First-principles data

formula	symmetry	method	absorption cross section per particle volume (C_abs/V) for a small sphere immersed in water, 400 to 700 nm [μm²/μm³]	absorption cross section per particle volume (C_abs/V) for a small sphere immersed in water, 700 to 1350 nm [μm²/μm³]
Sc6SnSe5	C2/m, No. 12	r2SCAN meta-GGA	22	16